Computed values

Within HSE06 hybrid DFT, Y on Al's site next to a vacancy of O in α-Al2O3 (space group R-3c) (in its lowest form at each charge) (remark: not checked against measurements) is found to have a change in formation energy at a hydrostatic volume change of -1.5% (charge +2, Fermi level at the valence band top) of 294 meV, a change in formation energy at a hydrostatic volume change of +1.5% (charge +2, Fermi level at the valence band top) of -301 meV, a change in formation energy at -2% biaxial strain in the (001) plane (charge +2, Fermi level at the valence band top) of 471 meV, a change in formation energy at +2% biaxial strain in the (001) plane (charge +2, Fermi level at the valence band top) of -232 meV, a change in formation energy at -1% strain under uniaxial stress along [100] in the most favourable orientation (charge +2, Fermi level at the valence band top) of 70 meV and a change in formation energy at +1% strain under uniaxial stress along [100] in the most favourable orientation (charge +2, Fermi level at the valence band top) of -58 meV.
Si on Ge's site next to interstitial H in diamond-cubic Ge (space group Fd-3m) (in its lowest form at each charge) was studied in HSE06 hybrid DFT, where its change in formation energy at a hydrostatic volume change of -1.5% (charge +1, Fermi level at the valence band top) equals 64 meV, its change in formation energy at a hydrostatic volume change of +1.5% (charge +1, Fermi level at the valence band top) equals -61 meV, its change in formation energy at -2% biaxial strain in the (001) plane in the most favourable orientation (charge +1, Fermi level at the valence band top) equals 208 meV, its change in formation energy at +2% biaxial strain in the (001) plane in the most favourable orientation (charge +1, Fermi level at the valence band top) equals 69 meV, its change in formation energy at -1% strain under uniaxial stress along [110] in the most favourable orientation (charge +1, Fermi level at the valence band top) equals 79 meV and its change in formation energy at +1% strain under uniaxial stress along [110] in the most favourable orientation (charge +1, Fermi level at the valence band top) equals 1 meV.
Al on Ge's site next to Y on Ge's site in alpha-quartz GeO2 (space group P3121) (in its lowest form at each charge) was studied in HSE06 hybrid DFT (remark: not checked against measurements), where its change in formation energy at a hydrostatic volume change of -1.5% (charge 0) equals 54 meV, its change in formation energy at a hydrostatic volume change of +1.5% (charge 0) equals -51 meV, its change in formation energy at -2% biaxial strain in the (001) plane (charge 0) equals 241 meV, its change in formation energy at +2% biaxial strain in the (001) plane (charge 0) equals -238 meV, its change in formation energy at -1% strain under uniaxial stress along [100] in the most favourable orientation (charge 0) equals -18 meV and its change in formation energy at +1% strain under uniaxial stress along [100] in the most favourable orientation (charge 0) equals -109 meV.
Vanadium on the Si site neighboring a H interstitial in 4H-SiC (lowest-energy configuration for each charge state) was studied in HSE06 hybrid DFT (remark: not checked against measurements), where its change in formation energy at a hydrostatic volume change of -1.5% (charge 0) equals 171 meV, its change in formation energy at a hydrostatic volume change of +1.5% (charge 0) equals -171 meV, its change in formation energy at -2% biaxial strain in the (001) plane (charge 0) equals 497 meV, its change in formation energy at +2% biaxial strain in the (001) plane (charge 0) equals -503 meV, its change in formation energy at -1% strain under uniaxial stress along [100] in the most favourable orientation (charge 0) equals 93 meV and its change in formation energy at +1% strain under uniaxial stress along [100] in the most favourable orientation (charge 0) equals -110 meV.
The Mg–P complex (Mg_{Ga}–P_{N}) in wurtzite GaN (space group P63mc) (lowest-energy configuration for each charge state) was studied in HSE06 hybrid DFT (remark: the pair may not be bound; not checked against measurements), where its change in formation energy at a hydrostatic volume change of -1.5% (charge -1, Fermi level at the valence band top) equals 316 meV, its change in formation energy at a hydrostatic volume change of +1.5% (charge -1, Fermi level at the valence band top) equals -311 meV, its change in formation energy at -2% biaxial strain in the (001) plane (charge -1, Fermi level at the valence band top) equals 639 meV, its change in formation energy at +2% biaxial strain in the (001) plane (charge -1, Fermi level at the valence band top) equals -790 meV, its change in formation energy at -1% strain under uniaxial stress along [100] (charge -1, Fermi level at the valence band top) equals 70 meV and its change in formation energy at +1% strain under uniaxial stress along [100] (charge -1, Fermi level at the valence band top) equals -149 meV.
Within HSE06 hybrid DFT, the Ca–Zr complex (Ca_{Ga}–Zr_{Ga}) in monoclinic Ga2O3 (lowest-energy configuration for each charge state) (remark: not checked against measurements) is found to have a change in formation energy at a hydrostatic volume change of -1.5% (charge 0) of 359 meV, a change in formation energy at a hydrostatic volume change of +1.5% (charge 0) of -353 meV, a change in formation energy at -2% biaxial strain in the (001) plane (charge 0) of 679 meV, a change in formation energy at +2% biaxial strain in the (001) plane (charge 0) of -706 meV, a change in formation energy at -1% strain under uniaxial stress along [100] (charge 0) of 77 meV and a change in formation energy at +1% strain under uniaxial stress along [100] (charge 0) of -76 meV.
Within HSE06 hybrid DFT, C on O's site next to Mo on In's site in bixbyite In2O3 (space group Ia-3) (in its lowest form at each charge) (remark: not checked against measurements) is found to have a change in formation energy at a hydrostatic volume change of -1.5% (charge +3, Fermi level at the valence band top) of 80 meV, a change in formation energy at a hydrostatic volume change of +1.5% (charge +3, Fermi level at the valence band top) of -91 meV, a change in formation energy at -2% biaxial strain in the (001) plane in the most favourable orientation (charge +3, Fermi level at the valence band top) of 39 meV, a change in formation energy at +2% biaxial strain in the (001) plane in the most favourable orientation (charge +3, Fermi level at the valence band top) of -143 meV, a change in formation energy at -1% strain under uniaxial stress along [110] in the most favourable orientation (charge +3, Fermi level at the valence band top) of -4 meV and a change in formation energy at +1% strain under uniaxial stress along [110] in the most favourable orientation (charge +3, Fermi level at the valence band top) of -61 meV.
Within HSE06 hybrid DFT, Ga on Si's site next to Pt on Si's site in diamond cubic Si (space group Fd-3m) (in its lowest form at each charge) is found to have a change in formation energy at a hydrostatic volume change of -1.5% (charge +1, Fermi level at the valence band top) of 20 meV, a change in formation energy at a hydrostatic volume change of +1.5% (charge +1, Fermi level at the valence band top) of -20 meV, a change in formation energy at -2% biaxial strain in the (001) plane in the most favourable orientation (charge +1, Fermi level at the valence band top) of 100 meV, a change in formation energy at +2% biaxial strain in the (001) plane in the most favourable orientation (charge +1, Fermi level at the valence band top) of 110 meV, a change in formation energy at -1% strain under uniaxial stress along [110] in the most favourable orientation (charge +1, Fermi level at the valence band top) of 73 meV and a change in formation energy at +1% strain under uniaxial stress along [110] in the most favourable orientation (charge +1, Fermi level at the valence band top) of 24 meV.
Within HSE06 hybrid DFT, the C–Y complex (C_{O}–Y_{Zr}) in m-ZrO2 (lowest-energy configuration for each charge state) (remark: the supercell may bias an open shell's anisotropy; not checked against measurements) is found to have a change in formation energy at a hydrostatic volume change of -1.5% (charge +2, Fermi level at the valence band top) of 64 meV, a change in formation energy at -2% biaxial strain in the (001) plane (charge +2, Fermi level at the valence band top) of 200 meV, a change in formation energy at +2% biaxial strain in the (001) plane (charge +2, Fermi level at the valence band top) of -360 meV, a change in formation energy at -1% strain under uniaxial stress along [100] (charge +2, Fermi level at the valence band top) of 12 meV and a change in formation energy at +1% strain under uniaxial stress along [100] (charge +2, Fermi level at the valence band top) of -24 meV.
The Ti–Zr complex (Ti_{Al}–Zr_{Al}) in wurtzite AlN (lowest-energy configuration for each charge state) was studied in HSE06 hybrid DFT (remark: the spin is unsure; not checked against measurements), where its change in formation energy at a hydrostatic volume change of -1.5% (charge -1, Fermi level at the valence band top) equals 280 meV, its change in formation energy at a hydrostatic volume change of +1.5% (charge -1, Fermi level at the valence band top) equals -274 meV, its change in formation energy at -2% biaxial strain in the (001) plane (charge -1, Fermi level at the valence band top) equals 1071 meV, its change in formation energy at +2% biaxial strain in the (001) plane (charge -1, Fermi level at the valence band top) equals -1064 meV, its change in formation energy at -1% strain under uniaxial stress along [100] in the most favourable orientation (charge -1, Fermi level at the valence band top) equals 180 meV and its change in formation energy at +1% strain under uniaxial stress along [100] in the most favourable orientation (charge -1, Fermi level at the valence band top) equals -216 meV.
Within HSE06 hybrid DFT, the Al–B complex (Al_{Si}–B_{Si}) in Si2N2O (space group Cmc21) (lowest-energy configuration for each charge state) (remark: the supercell may bias an open shell's anisotropy; not checked against measurements) is found to have a change in formation energy at a hydrostatic volume change of -1.5% (charge -1, Fermi level at the valence band top) of -3 meV, a change in formation energy at a hydrostatic volume change of +1.5% (charge -1, Fermi level at the valence band top) of 12 meV, a change in formation energy at -2% biaxial strain in the (001) plane (charge -1, Fermi level at the valence band top) of -7 meV, a change in formation energy at +2% biaxial strain in the (001) plane (charge -1, Fermi level at the valence band top) of 59 meV, a change in formation energy at -1% strain under uniaxial stress along [100] (charge -1, Fermi level at the valence band top) of 8 meV and a change in formation energy at +1% strain under uniaxial stress along [100] (charge -1, Fermi level at the valence band top) of -14 meV.
The Sc–Sc complex (Sc_{Hf}–Sc_{Hf}) in ferroelectric orthorhombic HfO2 (lowest-energy configuration for each charge state) was studied in HSE06 hybrid DFT (remark: not checked against measurements), where its change in formation energy at a hydrostatic volume change of -1.5% (charge 0) equals 71 meV, its change in formation energy at a hydrostatic volume change of +1.5% (charge 0) equals -78 meV, its change in formation energy at -2% biaxial strain in the (001) plane (charge 0) equals -37 meV, its change in formation energy at +2% biaxial strain in the (001) plane (charge 0) equals -18 meV, its change in formation energy at -1% strain under uniaxial stress along [100] (charge 0) equals -52 meV and its change in formation energy at +1% strain under uniaxial stress along [100] (charge 0) equals 46 meV.
Within HSE06 hybrid DFT, the Be–C complex (Be_{B}–C_{As}) in zincblende BAs (lowest-energy configuration for each charge state) (remark: not checked against measurements) is found to have a change in formation energy at a hydrostatic volume change of -1.5% (charge -1, Fermi level at the valence band top) of -148 meV, a change in formation energy at a hydrostatic volume change of +1.5% (charge -1, Fermi level at the valence band top) of 138 meV, a change in formation energy at -2% biaxial strain in the (001) plane in the most favourable orientation (charge -1, Fermi level at the valence band top) of -456 meV, a change in formation energy at +2% biaxial strain in the (001) plane in the most favourable orientation (charge -1, Fermi level at the valence band top) of 48 meV, a change in formation energy at -1% strain under uniaxial stress along [110] in the most favourable orientation (charge -1, Fermi level at the valence band top) of -156 meV and a change in formation energy at +1% strain under uniaxial stress along [110] in the most favourable orientation (charge -1, Fermi level at the valence band top) of 17 meV.
Within HSE06 hybrid DFT, the Ga–N complex (Ga_{Hf}–N_{O}) in ordered Hf0.5Zr0.5O2 (space group Pc) (ordered phase of the alloy, minimum-energy defect configuration at each q) (remark: not checked against measurements) is found to have a change in formation energy at a hydrostatic volume change of -1.5% (charge -2, Fermi level at the valence band top) of 56 meV, a change in formation energy at a hydrostatic volume change of +1.5% (charge -2, Fermi level at the valence band top) of -53 meV, a change in formation energy at -2% biaxial strain in the (001) plane (charge -2, Fermi level at the valence band top) of -29 meV, a change in formation energy at -1% strain under uniaxial stress along [100] (charge -2, Fermi level at the valence band top) of -41 meV and a change in formation energy at +1% strain under uniaxial stress along [100] (charge -2, Fermi level at the valence band top) of 32 meV.